Simulation summary

According to r²SCAN, GaRhTi6 in #53 has a K0 of 133 GPa.

At the r2SCAN+rVV10 level, a (10-10)-oriented surface of In2C3N6 in #150 shows a surface energy γ of 0.79 J m⁻².

According to r²SCAN, a (001)-oriented surface of Nb9Cr3S16 in #12 has a ΔE_ads of undissociated CH4 at the r²SCAN level of -0.36 eV.

According to HSE, SrIrO4 in Pbcn has a computed E_gap of 2.02 eV.